Calculated properties

5-cation-layer free-standing (111) slab of cubic P$\bar{4}$3m HfO$_{2}$, exchange of one O for 2 F on both faces, 2 per face per 44 Å² cell by one-shot HSE06 on r2SCAN+rVV10 orbitals and geometries (remark: not checked against measurements; the film left that phase as it relaxed, and what it became depends on the search) → surface excess energy per unit area, averaged over the top and bottom surfaces and referenced to the crystal and free HF and H$_{2}$O at 0 K -0.588 J m-2, total energy referenced to the monoclinic (P21/c) bulk crystal and isolated HF and H$_{2}$O at T = 0 K 21.9 meV per cation